Calculated properties

Compound; Symmetry; System; Method; Remark; Result
(100) slab in vacuum with 6 cation layers cleaved from bulk θ-Al2O3 (space group C2/m); -; 1 × (3 O → 2 N) per face per 33 Å² cell, 2×1 surface cell, indices w.r.t. the 11.8 × 2.9 × 5.6 Å cell; r2SCAN+rVV10; not checked against measurements; "average bond length d_avg of surface N coordinated to 3 metal atoms 1.83 Å; Bader partial charge averaged over surface nitrogen atoms bridging 3 cations -2.33 e; average bond length d_avg of surface O coordinated to 3 metal atoms 1.84 Å; Bader partial charge averaged over surface oxygen atoms bridging 3 cations -1.68 e"
an O vacancy with added F near the interface of SiO2 on Si0.75Ge0.25(001) strained to Si; -; 0.3 Å into the Si0.75Ge0.25 from interface 1; TASK; "one site in one model; a metastable level in HSE06; the same calculation in HSE06 missed its lab check"; "defect transition level (+1/0) above EV of Si0.75Ge0.25 0.44 eV; defect transition level (0/-1) above EV of Si0.75Ge0.25 0.27 eV"
splitting of surface-bound NiCl2 into surface-bound NiCl and Cl on the Al/Ni-terminated (110) face of NiAl already carrying 5.3 C2H5 adsorbates per square nanometer; -; simulation cell of 0.94 nm² in the surface plane; RPBE//rev-vdW-DF2; "the layer has a lower arrangement that the search missed; the saddle has no imaginary mode on a rigid slab; counts from the reactant's rearranged layer; the top may be too high, as its layer is in a higher form than the reactant's"; "transition-state energy relative to the gas-phase reactant -0.33 eV; change in apparent activation energy relative to the clean surface, both measured from the gas phase 1.30 eV"
intragranular diffusion of Ta in bulk Cu; -; -; r2SCAN; this method missed its lab check; activation energy for diffusion (including any defect formation energy) 1.89 eV
HfZrO4; Pc; S on O's site, on the O site with 2 Hf + 1 Zr neighbours at a mean 2.11 Å, net spin 1 μB at charge +3 and 0 μB at charge +2, in a metastable form at charge +2; DD-r2SCAN; "one charge is never the lowest (negative U); the carrier changes its orbital on the way; from an extrapolated curve; such barriers missed their lab check, and real ones can be far lower"; classical electron trapping barrier from configuration-coordinate potential energy curves, defect charge +3 before capture 1.55 eV
bare Si(100), with buckled dimers (p(2×2)); -; "Cl atom (in Cl3W; bonded to W, and to Si of the surface; one of 2 alike) of reacted WCl5 (split into Cl3W (on Si) and 2 × Cl (on Si)), coverage 0.85 per nm²"; HSE06 ΔSCF on r2SCAN+rVV10 geometries; "its lab check passed, but had no case like this; other products may be lower"; Cl 2p3/2 core ionization energy (relative to the vacuum level of the surface with no adsorbate, calibrated using one experimental peak) 204.86 eV
Si-Si bond oxidation of SiH3-SiH3 (silicon cluster model) by HO2⁻ in aqueous solution; -; 1 M etchant, +4 explicit H2O, multi-step oxidation; LC-ωPBE-D3(BJ)/SMD//B3LYP-D4; this method missed its lab check; "free energy of the pre-reaction complex with respect to the isolated reactants at 25 °C 19.2 kJ/mol; G(TS1) − G(separated reactants) for Si–O formation at 25 °C 35.6 kJ/mol; free energy ΔG of the reaction intermediate referenced to infinitely separated reactants (adduct, 25 °C) 29.0 kJ/mol; Gibbs free energy of TS2 (Si–O formation, Si–Si and O–O cleavage, H transfer) relative to the separated reactants at 25 °C 87.6 kJ/mol; product-complex free energy at 25 °C, referenced to the free reactants -493.2 kJ/mol"
transition state of the gas-phase abstraction Ni(dmap)2 + CH3 → Ni(CH3N(CH3)CH2CH(CH2)O)(dmap) + CH4; -; "doublet path; dmap: 1-dimethylamino-2-propoxide"; ωB97X-D3(BJ); -; "C-H distance (breaking bond) 1.32 Å; MBO of the breaking C–H bond 0.53; d(C–H) of the forming bond 1.36 Å; C–H Mayer bond order (forming bond) 0.54"
RuSi; Pm-3m; one Br atom captured by the Si monovacancy, Br coordinated by 8 Ru and 6 Si, vacancy formation energy included, Br referenced to Br2 gas and removed Si to elemental Si; r2SCAN; not checked against measurements; "solution energy without ZPE correction 5.32 eV; solution energy E_sol including zero-point energy 5.34 eV"
Ge(100)-(2×1) with coadsorbed OH and H (one pair per dimer, all OH along one edge of the dimer row); -; band of the Ge-O stretch of OH bonded to Ge (2 modes per cell) at the reacting site after the step O-H* + Hf(NEtMe)4 → O-Hf(NEtMe)3* + HNEtMe, lateral cell size 1.3 nm²; r2SCAN+rVV10; the product may have lower forms; "intensity-weighted average harmonic wavenumber 663 cm^-1; harmonic wavenumber with deuterium substituted for hydrogen 653 cm^-1"
N-for-Ti substitution at one site 4.2 Å below the TiN(100) surface; -; off-site relaxation of N; rev-vdW-DF2; run without spin, though it may be magnetic; N–Ti nearest-neighbour distance 2.13 Å
HfO2 in the tetragonal P42/nmc structure with Al replacing 12.5% of the cations, charge-balanced by vacancies on 3.12% of the O sites; -; on a (111) polar-phase template at -2% epitaxial strain, in its own energetically favored orientation, one Hf28Al4O62 quasirandom configuration; PBEsol; "the same calculation in r2SCAN+rVV10 missed its lab check; a more distorted form of the stress-free polar phase is lower; the tetragonal cell is distorted, and is tetragonal only on average"; energy difference from the polar Pca2_1 film, E − E_film(Pca2_1) -68.7 meV per formula unit